Calculated properties

Nb1 Se4 Sn1, 2D sheet
functional: DFT (LDA)
average nearest-neighbor distance ⟨d_NN⟩: 2.596 angstrom
separation of the outermost nuclei along the surface normal: 3.142 angstrom
a-axis length: 3.516 angstrom
b-axis length: 6.724 angstrom
mean bond length between the Nb site and its 6 nearest neighbours: 2.578 angstrom

Cd1 In2 O6 Si1 [P-6m2, #187], lattice parameters set to CdIn₂GeO₆ values
functional: DFT-r2SCAN
average nearest-neighbor distance ⟨d_NN⟩: 1.943 angstrom
mean bond length between the Si site and its 5 nearest neighbours: 1.860 angstrom

GaAl [Cm], +4.5% shear strain between [001] and [010]
functional: DFT-PBEsol
average nearest-neighbor distance ⟨d_NN⟩: 2.791 angstrom
minimum first-shell distance around Ga: 2.784 angstrom
largest Ga–ligand distance in the first coordination shell: 3.013 angstrom

MoZn3 [Pm-3m], on the lattice of TiZn3
functional: DFT-PBE
average nearest-neighbor distance ⟨d_NN⟩: 2.773 angstrom
mean bond length between the Mo site and its 12 nearest neighbours: 2.773 angstrom